First-principles data

- B2 HfRu in Pm-3m, cubic, (110)-oriented surface, 6.8 Å thick film: vdW-DF-cx surface energy per unit area 2.84 J/m²